Computed values

[r2SCAN] AgBSe2 in Cc, at p = 4 GPa (remark: doubtful: this method may have relaxed the cell to another structure than the given one): volume = 20 Å³/atom
[PET-OMat-S (machine-learned potential)] B3Al2As4Sb in R3m: ΔE_f = 0.1 eV/atom
[SevenNet-l3i5 (machine-learned potential)] AgHfPd in P4/nmm (remark: without LO-TO splitting): top zone-centre optical mode = 149 cm⁻¹
[PBEsol] Ta2InC in P63/mmc: volume = 15 Å³/atom
[PET-OMat-S (machine-learned potential)] Hg2Zn3S4Se in R3m: ΔE_f = -0.5 eV/atom
[PBEsol] HfZr3Sb2 in P1: calculated bandgap = 0.0 eV
[HSE06] Cd2Hg3S3Se2 in Imm2, biaxially strained by -1.2% in the (001) plane: calculated bandgap = 0.7 eV
[LDA (VWN)] delta-AuSn in P63/mmc, +1% uniaxial strain along [11-20]: density of states N(E) averaged over approximately E_F ± 0.2 eV = 0.331 states/eV per atom, mean Fermi velocity ⟨v_F⟩ = 11.31 10⁵ m/s
[PBEsol] Ba2AuP in R-3m (remark: doubtful): direction-averaged optical dielectric constant = 12.07, isotropically averaged refractive index n(λ → ∞) = 3.475
[HSE06+D3] PF5 in P63/mmc: lowest optical-branch frequency at the BZ center (negative for an imaginary mode) = 39.02 cm⁻¹
[MS2] CaAuCu4 in F-43m: density of states N(E) averaged over approximately E_F ± 0.2 eV = 0.467 states/eV per atom
[TM] TaAu2 in I4/mmm: volume = 17 Å³/atom
[PET-OMat-S (machine-learned potential)] PtNiCu2 in I-4m2: volume = 13 Å³/atom
[LDA] LaCuAl2Ga in I4mm, biaxially strained by -1.5% in the (001) plane: density of states N(E) averaged over approximately E_F ± 0.2 eV = 0.257 states/eV per atom, energy relative to the unstrained structure = 3.755 meV/atom, average in-plane stress (tensile positive) = -2.138 GPa
[r2SCAN] BaCuAgSnGe in Imm2 (remark: without LO-TO splitting): top zone-centre optical mode = 183 cm⁻¹
[r2SCAN] HfZr3O in Pm-3m: density of states N(E) averaged over approximately E_F ± 0.2 eV = 0.702 states/eV per atom, polarization-averaged intraband plasma energy = 4.624 eV, directionally averaged resistivity–mean free path product = 11.17 10⁻¹⁶ Ω m²
[BEEF-vdW] Ni4Ag in C2/m: magnetic moment = 0.5 Bohr magnetons per atom
[PBEsol] CaPdAl6 in P4/mmm, biaxially strained by -2.4% in the (001) plane: density of states N(E) averaged over approximately E_F ± 0.2 eV = 0.310 states/eV per atom, average in-plane stress (tensile positive) = -2.457 GPa
[PBEsol] Zr2Pt3Al in R-3m: incompressibility = 205 GPa
[rVV10] In2Ga2STe3 in P3m1, -3% biaxial strain in the (0001) plane (remark: without LO-TO splitting): top zone-centre optical mode = 273 cm⁻¹
[SevenNet-0 (machine-learned potential)] K3VS2Se2 in Cmm2: ΔE_f = -1.1 eV/atom
[PET-MAD-S 1.6 (machine-learned potential)] NaIn2Cl3 in Immm: volume = 29 Å³/atom
[HSE06] Sr2CAs2ClBr in Cm, ε_[010] = -1.5%, uniaxial (remark: without LO-TO splitting): top zone-centre optical mode = 1118 cm⁻¹
[HSE06] RbCd4P2Sb in R-3m: ΔE_f = -0.3 eV/atom